Simulation summary

Li2FeRh2C2 in Pbam by DFT (PBE) → formation energy 0.07 eV per atom
YScGaN3 in I4mm by PET-OMAD-S (machine-learned potential) → formation energy -1.25 eV per atom